Computed values

When TiTlCsF6 [P312] is calculated with DFT-r2SCAN, the Ti 3d orbital occupancy per atom is 1.7, the occupied Ti 3d band center relative to the valence band maximum is -3.63 eV, the F 2p orbital occupancy per atom is 5.6 and the occupied F 2p band center relative to the valence band maximum is -2.46 eV.
When Sc(OH)Br2·5H2O [P-1] is calculated with r2SCAN+rVV10, the Br 4p orbital occupancy per atom is 5.6 and the occupied Br 4p band center relative to the valence band maximum is -0.84 eV.
When BiZnBa2Sb [Cmc21] is calculated with r2SCAN+rVV10, the Ba 5p orbital occupancy per atom is 6.0, the occupied Ba 5p band center relative to the valence band maximum is -13.67 eV, the Zn 3d orbital occupancy per atom is 10, the occupied Zn 3d band center relative to the valence band maximum is -7.15 eV, the Bi 6s orbital occupancy per atom is 1.8 and the occupied Bi 6s band center relative to the valence band maximum is -10.24 eV.
When Pd2IrLa8 [C2/m] is calculated with DFT-r2SCAN, the La 5d orbital occupancy per atom is 2.1, the occupied La 5d band centre relative to EF is -1.42 eV, the La 4f orbital occupancy per atom is 0.1, the occupied La 4f band centre relative to EF is -1.65 eV, the Ir 5d orbital occupancy per atom is 7.9 and the occupied Ir 5d band centre relative to EF is -2.94 eV.
When C2H9BKN [P21/c] is calculated with r2SCAN+rVV10, the N 2p orbital occupancy per atom is 3.7, the occupied N 2p band center relative to the valence band maximum is -3.69 eV, the H 1s orbital occupancy per atom is 0.8 and the occupied H 1s band center relative to the valence band maximum is -4.77 eV.
When AcCmN2 [R-3m] is calculated with DFT-r2SCAN, the Ac 6d orbital occupancy per atom is 1.4, the occupied Ac 6d band centre relative to EF is -2.12 eV, the Ac 5f orbital occupancy per atom is 0.4, the occupied Ac 5f band centre relative to EF is -2.36 eV, the number of electrons in occupied 6d states per curium atom is 1.4 and the occupied Cm 6d band center relative to the Fermi level is -2.11 eV.
When Eu2Co2O2SeS [P3m1] is calculated with DFT-r2SCAN, the O 2p orbital occupancy per atom is 4.9, the occupied O 2p band centre relative to EF is -4.69 eV, the Se 4p orbital occupancy per atom is 4.8, the occupied Se 4p band centre relative to EF is -4.09 eV, the S 3p orbital occupancy per atom is 4.8 and the occupied S 3p band centre relative to EF is -4.54 eV.
We ran DFT-r2SCAN on Ta3MgCa4N8 [R-3m] and found that its Ta 5d orbital occupancy per atom is 2.8, its occupied Ta 5d band centre relative to EF is -4.84 eV, its N 2p orbital occupancy per atom is 4.5 and its occupied N 2p band centre relative to EF is -3.96 eV.
We ran DFT-r2SCAN on Ga5Pd3Sr [Cmcm] and found that its Pd 4d orbital occupancy per atom is 9.3, its occupied Pd 4d band centre relative to EF is -3.61 eV, its Ga 4s orbital occupancy per atom is 1.1, its occupied Ga 4s band centre relative to EF is -6.62 eV, its Ga 4p orbital occupancy per atom is 2.2 and its occupied Ga 4p band centre relative to EF is -3.51 eV.
We ran DFT-r2SCAN on La2Ni3IrGe4 [P-4m2] and found that its La 5d orbital occupancy per atom is 2.3, its occupied La 5d band centre relative to EF is -2.92 eV, its La 4f orbital occupancy per atom is 0.2, its occupied La 4f band centre relative to EF is -2.00 eV, its Ni 3d orbital occupancy per atom is 8.8 and its occupied Ni 3d band centre relative to EF is -2.12 eV.
When SnAl2Sc8 [C2/m] is calculated with DFT-r2SCAN, the Sn 5p orbital occupancy per atom is 3.4 and the occupied Sn 5p band centre relative to EF is -2.63 eV.
We ran r2SCAN+rVV10 on Cs2Te2 [Pbam] and found that its Cs 5p orbital occupancy per atom is 6.0, its occupied Cs 5p band center relative to the valence band maximum is -8.89 eV, its Te 5s orbital occupancy per atom is 1.8, its occupied Te 5s band center relative to the valence band maximum is -10.32 eV, its Te 5p orbital occupancy per atom is 4.8 and its occupied Te 5p band center relative to the valence band maximum is -1.67 eV.
We ran r2SCAN+rVV10 on C12H11AgF3N3O3S2 [P-1] and found that its Ag 4d orbital occupancy per atom is 9.8, its occupied Ag 4d band center relative to the valence band maximum is -2.05 eV, its C 2p orbital occupancy per atom is 2.6, its occupied C 2p band center relative to the valence band maximum is -5.47 eV, its O 2p orbital occupancy per atom is 4.8 and its occupied O 2p band center relative to the valence band maximum is -3.57 eV.
When BiCu4Sr2Sb3 [P-4m2] is calculated with DFT-r2SCAN, the Cu 3d orbital occupancy per atom is 9.8, the occupied Cu 3d band centre relative to EF is -3.09 eV, the Bi 6s orbital occupancy per atom is 1.9, the occupied Bi 6s band centre relative to EF is -11.24 eV, the Bi 6p orbital occupancy per atom is 3.7 and the occupied Bi 6p band centre relative to EF is -3.39 eV.
We ran DFT-r2SCAN on ZnIr4Rh5 [P4/mmm] and found that its Rh 4d orbital occupancy per atom is 8.2, its occupied Rh 4d band centre relative to EF is -3.21 eV, its Ir 5d orbital occupancy per atom is 7.8, its occupied Ir 5d band centre relative to EF is -3.73 eV, its Zn 3d orbital occupancy per atom is 10 and its occupied Zn 3d band centre relative to EF is -7.26 eV.
We ran DFT-r2SCAN on HfBi [Cmcm] and found that its Hf 5d orbital occupancy per atom is 3.1, its occupied Hf 5d band centre relative to EF is -1.86 eV, its Bi 6s orbital occupancy per atom is 1.6, its occupied Bi 6s band centre relative to EF is -11.29 eV, its Bi 6p orbital occupancy per atom is 3.5 and its occupied Bi 6p band centre relative to EF is -3.07 eV.
When GaZrHf2 [P4/mmm] is calculated with DFT-r2SCAN, the Hf 5d orbital occupancy per atom is 3.0, the occupied Hf 5d band centre relative to EF is -1.68 eV, the Zr 4d orbital occupancy per atom is 3.2, the occupied Zr 4d band centre relative to EF is -1.67 eV, the Ga 4s orbital occupancy per atom is 1.1 and the occupied Ga 4s band centre relative to EF is -6.99 eV.
When CaOsSi [P4/nmm] is calculated with DFT-r2SCAN, the Os 5d orbital occupancy per atom is 7.5, the occupied Os 5d band centre relative to EF is -2.53 eV, the Si 3p orbital occupancy per atom is 3.2 and the occupied Si 3p band centre relative to EF is -3.42 eV.
When RhNdSi2 [Cmcm] is calculated with DFT-r2SCAN, the Nd 5d orbital occupancy per atom is 2.3, the occupied Nd 5d band centre relative to EF is -2.49 eV, the Rh 4d orbital occupancy per atom is 8.4, the occupied Rh 4d band centre relative to EF is -3.15 eV, the Si 3p orbital occupancy per atom is 2.7 and the occupied Si 3p band centre relative to EF is -3.32 eV.
When Pd2LaSrGe4 [Amm2] is calculated with DFT-r2SCAN, the Ge 4s orbital occupancy per atom is 1.5, the occupied Ge 4s band centre relative to EF is -8.60 eV, the Ge 4p orbital occupancy per atom is 2.9 and the occupied Ge 4p band centre relative to EF is -2.89 eV.
When LaIrGe2 [Cmcm] is calculated with DFT-r2SCAN, the Ge 4s orbital occupancy per atom is 1.4, the occupied Ge 4s band centre relative to EF is -8.96 eV, the Ge 4p orbital occupancy per atom is 2.7 and the occupied Ge 4p band centre relative to EF is -3.29 eV.
We ran r2SCAN+U on Ca5FeSi6O18 [P-1] and found that its Fe 3d orbital occupancy per atom is 6.2, its occupied Fe 3d band center relative to the valence band maximum is -3.17 eV, its Si 3p orbital occupancy per atom is 0.9, its occupied Si 3p band center relative to the valence band maximum is -5.89 eV, its O 2p orbital occupancy per atom is 5.2 and its occupied O 2p band center relative to the valence band maximum is -4.13 eV.
When Sn3InTi12 [Pmmm] is calculated with DFT-r2SCAN, the Ti 3d orbital occupancy per atom is 2.9, the occupied Ti 3d band centre relative to EF is -1.32 eV, the In 5s orbital occupancy per atom is 1.2, the occupied In 5s band centre relative to EF is -6.37 eV, the In 5p orbital occupancy per atom is 2.9 and the occupied In 5p band centre relative to EF is -2.29 eV.
We ran DFT-r2SCAN on Sr2CuSe3O9 [P-1] and found that its Cu 3d orbital occupancy per atom is 9.2, its occupied Cu 3d band center relative to the valence band maximum is -1.99 eV, its Se 4p orbital occupancy per atom is 2.1, its occupied Se 4p band center relative to the valence band maximum is -5.34 eV, its O 2p orbital occupancy per atom is 5.0 and its occupied O 2p band center relative to the valence band maximum is -3.18 eV.
We ran DFT-r2SCAN on BaLaB12 [P4/mmm] and found that its B 2p orbital occupancy per atom is 2.5 and its occupied B 2p band centre relative to EF is -5.31 eV.
We ran r2SCAN+rVV10 on UAcCs2S4 [P2/m] and found that its U 5f orbital occupancy per atom is 3.2, its occupied U 5f band center relative to the valence band maximum is -0.37 eV, its S 3p orbital occupancy per atom is 4.8 and its occupied S 3p band center relative to the valence band maximum is -3.57 eV.
When Al9Ir3La2 [C2/c] is calculated with DFT-r2SCAN, the La 5d orbital occupancy per atom is 2.6, the occupied La 5d band centre relative to EF is -2.40 eV, the La 4f orbital occupancy per atom is 0.2, the occupied La 4f band centre relative to EF is -1.77 eV, the Ir 5d orbital occupancy per atom is 8.1 and the occupied Ir 5d band centre relative to EF is -2.95 eV.
When V12Si3P [Pmmm] is calculated with DFT-r2SCAN, the V 3d orbital occupancy per atom is 4.1, the occupied V 3d band centre relative to EF is -1.55 eV, the Si 3p orbital occupancy per atom is 3.2, the occupied Si 3p band centre relative to EF is -3.51 eV, the P 3p orbital occupancy per atom is 3.8 and the occupied P 3p band centre relative to EF is -4.87 eV.
We ran DFT-r2SCAN on Ag2Mg6Sr [P4/mmm] and found that its Ag 4d orbital occupancy per atom is 9.9 and its occupied Ag 4d band centre relative to EF is -5.13 eV.
We ran DFT-r2SCAN on Ir3Co2V4 [C2/m] and found that its V 3d orbital occupancy per atom is 3.9, its occupied V 3d band centre relative to EF is -2.14 eV, its Co 3d orbital occupancy per atom is 7.8, its occupied Co 3d band centre relative to EF is -2.07 eV, its Ir 5d orbital occupancy per atom is 7.9 and its occupied Ir 5d band centre relative to EF is -3.73 eV.
We ran DFT-r2SCAN on Ta3Pt5 [P4/mmm] and found that its Ta 5d orbital occupancy per atom is 3.8, its occupied Ta 5d band centre relative to EF is -3.50 eV, its Pt 5d orbital occupancy per atom is 8.8 and its occupied Pt 5d band centre relative to EF is -4.12 eV.
When Pd2CaSrAs2 [P-3m1] is calculated with DFT-r2SCAN, the Pd 4d orbital occupancy per atom is 9.4, the occupied Pd 4d band centre relative to EF is -2.87 eV, the As 4s orbital occupancy per atom is 1.7, the occupied As 4s band centre relative to EF is -10.85 eV, the As 4p orbital occupancy per atom is 4.2 and the occupied As 4p band centre relative to EF is -2.57 eV.